First-principles data

Na2Be2PAs [P-6m2] | DFT-PBEsol | elastic Debye temperature: 474.4 K
PdNiGaAl [No. 99] | DFT-HSE06 | elastic Debye temperature: 367.6 K
K2Li4PSb [No. 25] | optPBE-vdW | elastic Debye temperature: 269.6 K
CaLi2S2 [No. 164] | rev-vdW-DF2 | elastic Debye temperature: 517.9 K